Formula	Space group	System	Functional	Surface energy [J/m²]
(111)-oriented YbPo surface	Fm$\bar{3}$m	terminated by half a plane of Po, with Yb beneath	r2SCAN+rVV10	1.03
AgCu2SbTe4	I-42m	(101) surface, ending in half a plane of Ag over Te	r2SCAN+rVV10	0.46
(001)-oriented WMo$_5$Al$_2$ surface	P$\bar{4}$m2	terminated by half a plane of Mo, with Mo$_2$Al beneath	r2SCAN	2.95
(1$\bar{1}$0)-oriented BaBi$_6$O$_4$(PO$_4$)$_4$ surface	P$\bar{1}$	Bi-terminated, with O beneath	r2SCAN	0.67